HSE06 run on beryllium diphosphide (BeP2) (C2/c) finished: computed widest gap near the Fermi level = 1.566 eV, computed gap between filled and empty levels = 1.566 eV
MS-PBEl run on WReS3Se (Cm), sheet, 1 layer (remark: doubtful: it includes the strain energy of another functional's geometry) finished: formation energy = -0.38 eV/atom
HSE06 run on In3GaAl2As2P4 (Cm) finished: formation energy = -0.47 eV/atom
HSE06 run on Ni2Ge3O8(110) surface (C2/m), thickness t = 4.9 Å finished: surface energy = 1.26 J/m2
OFR2 run on Zr4V2C3N3 (P3m1), Mo incorporated on the vanadium sublattice (Mo_V) (next to 6 N), 1 in every 6 substituted (remark: doubtful: it includes the strain energy of another functional's geometry) finished: substitution energy = 1.14 eV
HSE12s run on La5Pt2Sn (Fmmm), K incorporated on the La sublattice (K_La) (3-fold site), 1 in every 20 substituted finished: density of states within about 0.4 eV of the Fermi level = 0.812 states/eV per atom
PBEsol run on TiPt3Si6(11-20) surface (P3m1), thickness t = 3.8 Å finished: computed band gap = 0.00 eV
r2SCAN run on stannite-type Cu2HgSiTe4 finished: lattice constant a = 6.146 Å, lattice constant c = 11.86 Å [experimental value: a = 6.092, c = 11.831 Å (tetragonal)]
r2SCAN+SOC run on Ti4SbN2S (P-6m2), neutral vacancy on the Sb sublattice (V_Sb), 32-atom cell, chemical potentials of the pure elements finished: formation energy = 1.29 eV
PBEsol+DMFT run on Nb2WTiO8 (Cmmm) finished: largest lasting moment of a d shell in the paramagnet = 0.129 μB, largest instantaneous moment of a d shell = 1.419 μB, mass enhancement of the quasiparticles = 1.083
HSE06 run on TaMo3S7Te (P3m1), neutral native Mo interstitial (Mo_i), 36-atom cell, chemical potentials of the pure elements (remark: doubtful: it includes the strain energy of another functional's geometry) finished: formation energy = 2.69 eV
SOGGA run on NaYTl2Cl6 (R-3) finished: electron effective mass = 0.68 m_e
MACE-MPA-0 (machine-learned potential) run on Y3Pt2Ni (P21/m), neutral Pt-on-Ni antisite, 24-atom cell, from the pure elements finished: formation energy = -1.60 eV
r2SCAN run on La2Mn3RhP4 (P-4m2), neutral vacancy on the P sublattice (V_P) (next to 4 Mn), 30-atom cell, chemical potentials of the pure elements (remark: doubtful: the cells may be in different spin or electronic states, so their differences needn't come from the stated change) finished: formation energy = 0.96 eV
r2SCAN run on Ca3PdAl3Ge2(10-10) surface (P-62m), thickness t = 6.0 Å (remark: doubtful) finished: density of states within about 0.2 eV of the Fermi level = 0.930 states/eV per atom
r2SCAN run on Yb3AgHg2Ge3 (Amm2) finished: volume = 21.7 Å³/atom
HSE12 run on CuInSn(101) surface (P4_2/mmc), thickness t = 7.3 Å finished: computed band gap = 0.00 eV
HSE06 run on SrPdP(001) surface (P2_13), thickness t = 12.7 Å (remark: doubtful: it includes the strain energy of another functional's geometry) finished: surface energy = 0.95 J/m2
N12 run on CaNi2Zn3 (P6/mmm), Fe incorporated on the Ni sublattice (Fe_Ni), 1 in every 12 substituted finished: spin polarisation near the Fermi level = -8.59 %, net spin moment of the cell = 1.262 μB, largest spin moment on one atom = 1.716 μB
r2SCAN run on TaPtCuZn (F-43m) finished: density of states within about 0.4 eV of the Fermi level = 0.367 states/eV per atom
r2SCAN run on Si2CGe (Pmm2) finished: density of states within about 0.4 eV of the Fermi level = 0.087 states/eV per atom
PBEsol run on Be2SnGeP4 (I-4) finished: formation energy = -0.25 eV/atom
PBEsol run on Mg5Zr4 (I4/mmm) finished: lowest optical phonon at the zone centre (negative if imaginary) = 109.5 cm⁻¹
HSE06+D3 run on Cu2SnCl6 (R3), two-dimensional (2D) nanosheet, 4L finished: cleavage energy = 0.20 J/m2
TM run on half-Heusler yttrium palladium bismuthide, neutral Y-on-Bi antisite defect (Y_Bi), 24-atom cell, chemical potentials of the pure elements finished: formation energy = 2.99 eV
rev-vdW-DF2 run on Al2AsBi(110) surface (I-42d), thickness t = 4.3 Å finished: computed band gap = 1.53 eV
r2SCAN run on Ta5Au (Cmmm) finished: density = 17.20 g/cm³, mean distance to the nearest neighbour = 2.807 Å, lattice constant a = 4.633 Å, lattice constant b = 13.48 Å, lattice constant c = 3.407 Å, mean distance from Ta to its 8 nearest neighbours = 2.844 Å
HSEsol run on Pb3S2I2, (110) slab, thickness: approx. 12 Å, indexing: ordered cell, substitution: Sr for outermost Pb finished: computed smallest direct gap = 2.364 eV
r2SCAN+rVV10 run on ZrNi2Si2(100) surface (P4/nmm), thickness t = 5.7 Å finished: work function = 4.62 eV
r2SCAN run on L11 PtCu, Mo incorporated on the Pt sublattice (Mo_Pt), 1 in every 16 substituted finished: lattice constant a = 2.721 Å, lattice constant c = 12.75 Å, mean distance from the doped site to its 12 nearest neighbours = 2.660 Å, change in volume per atom = 0.120 %
PBEsol run on Zr2Ni4AlSb (C2/m) finished: density of states within about 0.4 eV of the Fermi level = 0.560 states/eV per atom
PBEsol run on ordered GaP0.6As0.4(100) surface (C2), thickness t = 4.4 Å finished: surface energy = 1.27 J/m2